First-principles data

1. SnPbTa6Zr3C7 [P-3m1]: DFT-r2SCAN computed bandgap energy 0.0 eV